First-principles data

| Crystal | Symmetry | Case | Method | Remark | Result | measured |
|---|---|---|---|---|---|---|
| ThSi2-type YSi₂ | I4₁/amd | (1 1 0) slab, 11.1 Å thick | HSE06 | - | calculated bandgap 0.0 eV | bulk YSi2 (phase not stated): band gap 0 eV (metallic, no gap) |
| rhombohedral Cd₅Zn₂Se₇ | R3m | silver substituting for cadmium (site 3 of 5), 6.67% Ag substitution | HSE06 | - | calculated largest energy gap near the Fermi level 1.378 eV; calculated electronic gap between occupied and empty levels 0.000 eV | - |
| tetragonal LaNi₄Zn₂ | I4/mmm | neutral lanthanum-on-zinc antisite defect, 28-atom supercell, referenced to the pure elements | HSE06 | doubtful: it includes the strain energy of another functional's geometry | energy of formation 1.6 eV | - |
| triclinic In₂Sb₂Se₃Te₃ | P1 | isolated sheet, layer count 2 | HISS | doubtful | vacuum work function 5.7 eV | - |
| rhombohedral Nb₄GaC₂ | R-3m | - | r2SCAN+SOC | - | electronic density of states near the Fermi level (within about 0.4 eV) 0.424 states/eV per atom | - |
| orthorhombic La₅NiTe₂ | Pbam | (1 0 0) slab, 8.1 Å thick | r²SCAN | - | electronic density of states near the Fermi level (within about 0.2 eV) 1.345 states/eV per atom | - |
| Ta3MoS7Se | R3m | neutral Ta vacancy (site 3 of 3), 36-atom cell | r2SCAN+D3(BJ) | - | electronic density of states near the Fermi level (within about 0.4 eV) 0.496 states/eV per atom | - |
| hexagonal MgAg₃ | P6₃/mmc | (0001) slab, 9.5 Å thick | PBEsol | doubtful | vacuum work function 4.4 eV | - |
| K2TlBr3 | Immm | (010) surface, 9.8 Å film | HSE06 | - | ionisation energy 6.2 eV | - |
| Ni5Sb2 | P-1 | - | r²SCAN | - | electronic density of states near the Fermi level (within about 0.4 eV) 0.716 states/eV per atom | - |
| Pt3Al | I4/mcm | - | HSE12 | - | electronic density of states near the Fermi level (within about 0.4 eV) 0.362 states/eV per atom | - |
| CsAgBr2 | P4/nmm | - | PET-MAD-S 1.6 (machine-learned potential) | - | heat of formation -1.4 eV per atom | - |
| orthorhombic RbTl₂F₇ | Cmmm | (1 0 0) slab, 6.9 Å thick | HSE06 | - | mean NN distance 2.219 angstrom; film thickness (nucleus to nucleus) 6.211 angstrom; minimum interatomic distance 2.056 angstrom | - |
| ZrTaRu | I4mm | - | PBEsol | - | electronic density of states near the Fermi level (within about 0.2 eV) 0.397 states/eV per atom; average vF 5.822 10⁵ m/s; isotropic shear modulus μ (Hill approximation) 93.03 GPa; Hill-averaged Young's modulus 241.5 GPa; elastic stiffness c11 353.8 GPa; elastic stiffness c12 128.7 GPa | - |
| tetragonal BaSc₄Al₅ | P4/mmm | (1 0 1) slab, 13.6 Å thick | BEEF-vdW | - | electronic density of states near the Fermi level (within about 0.2 eV) 0.709 states/eV per atom | - |
| In3Te | Pnma | (001) surface, 6.5 Å film | BEEF-vdW | - | electronic density of states near the Fermi level (within about 0.2 eV) 0.412 states/eV per atom | - |
| monoclinic BaCaCoN₂ | C2/m | sulfur substituting for nitrogen (5-fold site), 8.33% S substitution | HSE03 | - | net magnetic moment of the simulation cell (spin only) 11 μ_B; highest spin moment of any atom 1.795 μ_B | - |
| monoclinic CaLaO₄ | Cm | (0 1 0) slab, 8.0 Å thick | LDA | - | electronic density of states near the Fermi level (within about 0.2 eV) 1.010 states/eV per atom | - |
| orthorhombic ThCrS₃ | Pnma | (1 0 0) slab, 14.2 Å thick | PBEsol | not the ground state | electronic density of states near the Fermi level (within about 0.2 eV) 0.394 states/eV per atom; spin polarization around the Fermi energy -24.55 %; highest spin moment of any atom 2.959 μ_B | - |
| trigonal Co₂Al₃ | P-3m1 | - | LDA | - | electronic density of states near the Fermi level (within about 0.4 eV) 0.738 states/eV per atom | - |
| Mn2Au4Pd3 | C2/m | - | r²SCAN | not the ground state | heat of formation -0.3 eV per atom | - |
| rhombohedral Ni₂AuSn₄ | R-3m | - | vdW-DF3-opt2 | - | electronic density of states near the Fermi level (within about 0.4 eV) 0.388 states/eV per atom | - |
| orthorhombic BaS₃ | Aea2 | (1 0 0) slab, 10.3 Å thick | PBEsol+D3 | - | conduction band minimum below the vacuum level 3.0 eV | - |
| monoclinic CaLaAgTe₃ | P2₁/m | (0 1 0) slab, 6.5 Å thick | vdW-DF-cx | doubtful: it includes the strain energy of another functional's geometry | γ_surf 0.9 J/m2 | - |
| Pb2CdSnSe4 | R3m | (11-20) surface, 6.3 Å film | HSE06 | - | ionisation energy 4.9 eV | - |
| orthorhombic Cu₂ZnSiS₄ | Pmn2₁ | tantalum substituting for zinc, 1-in-4 replacement | HSE06 | - | unit-cell parameter a 7.414 angstrom; length of lattice vector b 6.483 angstrom; lattice parameter c 6.155 angstrom; average nearest-neighbor distance at the 4-coordinate dopant site 2.410 angstrom; relative variation of the volume per atom 0.905 % | - |
| Ca2CuZn4Ge3 | C222 | As substituting for Ge (4-fold site), 1 in 9 | PBEsol | - | unit-cell parameter a 5.790 angstrom; length of lattice vector b 5.754 angstrom; lattice parameter c 10.75 angstrom; average nearest-neighbor distance at the 4-coordinate dopant site 2.503 angstrom; relative variation of the volume per atom 0.342 % | - |
| Al6N3P2As | Pm | neutral N-on-P antisite (site 1 of 2), 24-atom cell | HSE06 | - | calculated largest energy gap near the Fermi level 0.637 eV; calculated electronic gap between occupied and empty levels 0.637 eV | - |
| cubic MgIr₂In | Fm-3m | neutral magnesium-on-indium antisite defect, 32-atom supercell, referenced to the pure elements | vdW-DF-C09 | doubtful: it includes the strain energy of another functional's geometry | energy of formation -0.2 eV | - |
| monoclinic Sb₂SSeI₂ | Pm | isolated sheet, 1 ML | r2SCAN+D3(BJ) | - | heat of formation -0.4 eV per atom | - |
| monoclinic Ba₂Ca₂Sn₂As₃P | Cm | - | PBEsol | - | cell volume per atom 29 A^3/atom | - |
| trigonal Pt₅SSe₅Te₄ | P3m1 | antimony substituting for selenium (site 4 of 5), 1-in-15 replacement | rVV10 | - | electronic density of states near the Fermi level (within about 0.4 eV) 0.386 states/eV per atom | - |